DFT results

PET-OMat-S (machine-learned potential) predicts that Ni₂ZnPb [Fm-3m] (remark: without LO-TO splitting) has an ω_max(Γ) of 163 cm^-1. SevenNet-0+D3(BJ) (machine-learned potential) gives ordered HgSe₀.₂₅Te₀.₇₅ [P-43m] (remark: without LO-TO splitting) an ω_max(Γ) of 143 cm^-1. PBEsol gives Al₃As₂Sb [P3m1] (+1.5% equibiaxial strain in (10-10)) (remark: without LO-TO splitting) an ω_max(Γ) of 357 cm^-1. PBEsol gives YAlS3 [R-3c] (remark: without LO-TO splitting) an ω_max(Γ) of 403 cm^-1. PBE gives ordered In₀.₇₅Sc₀.₂₅N [P-43m] (in the unit cell of Y₃ScN₄) (remark: without LO-TO splitting) an ω_max(Γ) of 527 cm^-1. r2SCAN predicts that InTe (indium(II) telluride) [Fm-3m] (P = 2 GPa) (remark: without LO-TO splitting) has an ω_max(Γ) of 94 cm^-1. PBEsol gives Sn2SSe [Pmm2] (-1.5% uniaxial strain along [010]) (remark: without LO-TO splitting) an ω_max(Γ) of 107 cm^-1. PBEsol gives ordered YSc₀.₅In₀.₅N₂ [C2/m] (remark: without LO-TO splitting) an ω_max(Γ) of 569 cm^-1.